According to r2SCAN+rVV10, C24H28LiN8PrS4 (space group I-4) has a mean Bader atomic volume of lithium of 3.9 Å^3, a mean Bader atomic volume of praseodymium of 18.9 Å^3, a mean Bader atomic volume of carbon of 9.1 Å^3, a mean Bader atomic volume of nitrogen of 14.9 Å^3, a mean Bader atomic volume of hydrogen of 6.4 Å^3 and a mean Bader atomic volume of sulfur of 30.2 Å^3.

At the r2SCAN meta-GGA level, Ca2Pt6Si3 (space group P-62m) shows a mean Bader atomic volume of calcium of 12.3 Å^3, a mean Bader atomic volume of platinum of 22.7 Å^3 and a mean Bader atomic volume of silicon of 10.7 Å^3.

At the r2SCAN meta-GGA level, Ag4 Cu1 Y5 (space group P4/mmm, tetragonal) shows a mean Bader atomic volume of yttrium of 17.1 Å^3, a mean Bader atomic volume of copper of 26.3 Å^3 and a mean Bader atomic volume of silver of 30.1 Å^3.

According to r2SCAN meta-GGA, Ca2 Cd1 O6 Te1 (space group P2₁/c, monoclinic) has a mean Bader atomic volume of calcium of 11.8 Å^3, a mean Bader atomic volume of cadmium of 13.9 Å^3, a mean Bader atomic volume of tellurium of 8.4 Å^3 and a mean Bader atomic volume of oxygen of 13.7 Å^3.

At the r2SCAN+rVV10 level, LiTlPo (space group P4/nmm) shows a mean Bader atomic volume of lithium of 4.1 Å^3, a mean Bader atomic volume of thallium of 34.4 Å^3 and a mean Bader atomic volume of polonium of 50.7 Å^3.

At the r2SCAN+rVV10 level, minyulite (KAl₂(PO₄)₂F·4H₂O) shows a mean Bader atomic volume of potassium of 19.4 Å^3, a mean Bader atomic volume of aluminum of 3.1 Å^3, a mean Bader atomic volume of hydrogen of 1.6 Å^3, a mean Bader atomic volume of phosphorus of 2.7 Å^3, a mean Bader atomic volume of oxygen of 15.3 Å^3 and a mean Bader atomic volume of fluorine of 12.9 Å^3.

At the r2SCAN meta-GGA level, Ga1 Sr1 Y1 (space group Pnma, orthorhombic) shows a mean Bader atomic volume of strontium of 22.9 Å^3, a mean Bader atomic volume of yttrium of 21.5 Å^3 and a mean Bader atomic volume of gallium of 47.5 Å^3.

At the r2SCAN meta-GGA level, Ta6Nb5Sb (space group Immm) shows a mean Bader atomic volume of tantalum of 18.4 Å^3, a mean Bader atomic volume of niobium of 17.0 Å^3 and a mean Bader atomic volume of antimony of 23.2 Å^3.

According to r2SCAN meta-GGA, Au1 Ba2 Ca1 O6 (space group Fm3̄m, cubic) has a mean Bader atomic volume of barium of 23.1 Å^3, a mean Bader atomic volume of calcium of 10.5 Å^3, a mean Bader atomic volume of gold of 11.2 Å^3 and a mean Bader atomic volume of oxygen of 13.5 Å^3.

At the r2SCAN meta-GGA level, Ag1 Au1 In1 La1 (space group F4̄3m, cubic) shows a mean Bader atomic volume of lanthanum of 21.0 Å^3, a mean Bader atomic volume of silver of 22.6 Å^3, a mean Bader atomic volume of gold of 26.6 Å^3 and a mean Bader atomic volume of indium of 22.8 Å^3.

At the r2SCAN+U+rVV10 level, Br6 Mg1 Mn1 Tl2 (space group P2₁/c, monoclinic) shows a mean Bader atomic volume of thallium of 30.7 Å^3, a mean Bader atomic volume of magnesium of 6.0 Å^3, a mean Bader atomic volume of manganese of 12.2 Å^3 and a mean Bader atomic volume of bromine of 34.5 Å^3.

At the r2SCAN+rVV10 level, C₂₀H₂₈Ag₂N₄O₁₀S₂ (space group P1̄, triclinic) shows a mean Bader atomic volume of silver of 19.6 Å^3, a mean Bader atomic volume of carbon of 10.4 Å^3, a mean Bader atomic volume of oxygen of 16.6 Å^3, a mean Bader atomic volume of nitrogen of 9.8 Å^3, a mean Bader atomic volume of hydrogen of 4.9 Å^3 and a mean Bader atomic volume of sulfur of 19.5 Å^3.

At the r2SCAN meta-GGA level, Zn2V2O7 (space group P-1) shows a mean Bader atomic volume of zinc of 9.7 Å^3, a mean Bader atomic volume of vanadium of 7.2 Å^3 and a mean Bader atomic volume of oxygen of 14.6 Å^3.

At the r2SCAN meta-GGA level, B6 Co12 Hf1 (space group R3̄m, rhombohedral) shows a mean Bader atomic volume of hafnium of 14.2 Å^3, a mean Bader atomic volume of cobalt of 10.1 Å^3 and a mean Bader atomic volume of boron of 7.5 Å^3.

At the r2SCAN+rVV10 level, C₉H₆AuClN₃PS₃ (space group P1̄, triclinic) shows a mean Bader atomic volume of chlorine of 31.0 Å^3.

At the r2SCAN+rVV10 level, Cl8 Hg2 Os1 (space group C2/m, monoclinic) shows a mean Bader atomic volume of mercury of 23.4 Å^3, a mean Bader atomic volume of osmium of 13.6 Å^3 and a mean Bader atomic volume of chlorine of 28.9 Å^3.

According to r2SCAN meta-GGA, Ir3Pd (space group I4/mmm) has a mean Bader atomic volume of iridium of 14.8 Å^3 and a mean Bader atomic volume of palladium of 12.8 Å^3.

At the r2SCAN+U level, Ca1 Cr1 F6 In2 (space group Pmmn, orthorhombic) shows a mean Bader atomic volume of calcium of 11.7 Å^3, a mean Bader atomic volume of indium of 27.7 Å^3, a mean Bader atomic volume of chromium of 11.2 Å^3 and a mean Bader atomic volume of fluorine of 14.8 Å^3.

At the r2SCAN meta-GGA level, Ni2 Sr1 (space group C2/m, monoclinic) shows a mean Bader atomic volume of strontium of 19.3 Å^3 and a mean Bader atomic volume of nickel of 19.3 Å^3.

According to r2SCAN meta-GGA, K1 O12 P3 Sn4 (space group R3c, rhombohedral) has a mean Bader atomic volume of potassium of 17.6 Å^3, a mean Bader atomic volume of tin of 27.7 Å^3, a mean Bader atomic volume of phosphorus of 2.8 Å^3 and a mean Bader atomic volume of oxygen of 17.0 Å^3.

At the r2SCAN meta-GGA level, Al1 Au6 Ca1 (space group P4/mmm, tetragonal) shows a mean Bader atomic volume of calcium of 14.0 Å^3, a mean Bader atomic volume of gold of 23.6 Å^3 and a mean Bader atomic volume of aluminum of 5.7 Å^3.

According to r2SCAN meta-GGA, CaRuF6 (space group R-3) has a mean Bader atomic volume of calcium of 12.0 Å^3, a mean Bader atomic volume of ruthenium of 10.5 Å^3 and a mean Bader atomic volume of fluorine of 16.0 Å^3.

According to r2SCAN+rVV10, Br6 Se4 Th1 (space group P1̄, triclinic) has a mean Bader atomic volume of thorium of 21.3 Å^3, a mean Bader atomic volume of selenium of 26.6 Å^3 and a mean Bader atomic volume of bromine of 38.5 Å^3.

According to r2SCAN+rVV10, elpasolite Cs₂NaLuCl₆ (space group Fm3̄m, cubic) has a mean Bader atomic volume of cesium of 37.8 Å^3, a mean Bader atomic volume of sodium of 8.6 Å^3, a mean Bader atomic volume of lutetium of 12.9 Å^3 and a mean Bader atomic volume of chlorine of 32.8 Å^3.

According to r2SCAN meta-GGA, Ag2 La2 Pt15 (space group R3̄m, rhombohedral) has a mean Bader atomic volume of lanthanum of 19.7 Å^3, a mean Bader atomic volume of platinum of 17.6 Å^3 and a mean Bader atomic volume of silver of 15.7 Å^3.

According to r2SCAN meta-GGA, monostrontium ruthenate (space group C2/m, monoclinic) has a mean Bader atomic volume of strontium of 15.8 Å^3, a mean Bader atomic volume of ruthenium of 10.6 Å^3 and a mean Bader atomic volume of oxygen of 12.6 Å^3.

At the r2SCAN meta-GGA level, Ge3 Ni4 Pt1 Y2 (space group P4̄m2, tetragonal) shows a mean Bader atomic volume of yttrium of 14.8 Å^3, a mean Bader atomic volume of nickel of 14.2 Å^3, a mean Bader atomic volume of platinum of 21.0 Å^3 and a mean Bader atomic volume of germanium of 17.4 Å^3.

At the r2SCAN+rVV10 level, C₁₄H₁₂Br₂CdN₄S₂ (space group P1̄, triclinic) shows a mean Bader atomic volume of cadmium of 18.4 Å^3, a mean Bader atomic volume of carbon of 10.4 Å^3, a mean Bader atomic volume of nitrogen of 16.9 Å^3, a mean Bader atomic volume of hydrogen of 5.1 Å^3, a mean Bader atomic volume of sulfur of 29.1 Å^3 and a mean Bader atomic volume of bromine of 38.8 Å^3.

At the r2SCAN meta-GGA level, Ba3AgIn3 (space group C2/m) shows a mean Bader atomic volume of barium of 33.2 Å^3, a mean Bader atomic volume of silver of 31.0 Å^3 and a mean Bader atomic volume of indium of 41.9 Å^3.

At the r2SCAN meta-GGA level, Al8 Ir1 Pd2 (space group C2/m, monoclinic) shows a mean Bader atomic volume of iridium of 39.7 Å^3, a mean Bader atomic volume of palladium of 28.2 Å^3 and a mean Bader atomic volume of aluminum of 9.7 Å^3.

At the r2SCAN meta-GGA level, RhIrB (space group P21/m) shows a mean Bader atomic volume of rhodium of 13.9 Å^3, a mean Bader atomic volume of iridium of 15.5 Å^3 and a mean Bader atomic volume of boron of 5.9 Å^3.

According to r2SCAN meta-GGA, FeNi9Sn2 (space group P4/mmm) has a mean Bader atomic volume of iron of 10.2 Å^3, a mean Bader atomic volume of nickel of 11.6 Å^3 and a mean Bader atomic volume of tin of 14.8 Å^3.